First-principles data

When NiCo3As3S5 (R3) is calculated with r²SCAN, the logarithmic derivative of the magnetic moment with respect to volume is 1.71 and the K is 123 GPa.